First-principles data

formula; symmetry; method; distance to the next valence band [eV]
Ba2NdAlO5; P21; DFT-r2SCAN; 0.05